Calculated properties

B-site ordered inverse spinel Fe2NiO4 in P4122 | HSE06 | computed E_g^dir 3.50 eV
hexagonal GaMn3 | r2SCAN | ω_p 2.72 eV | root-mean-square Fermi velocity 2.67 ×10⁵ m/s | ρλ 19.2 ×10⁻¹⁶ Ω m² | ω_p,min 2.59 eV | largest principal value of ω_p 2.78 eV | product of resistivity and electron mean free path along the most favourable axis 18.9 ×10⁻¹⁶ Ω m²
FrTl4Br5 in Immm | r2SCAN+rVV10 | principal component of the electric field gradient at the francium site 16.8 ×10²¹ V/m² | Fr quadrupolar asymmetry parameter η_Q 0.84
CaLaNi2As2 in P-3m1 | r2SCAN | g(E_F) 0.29 per eV per atom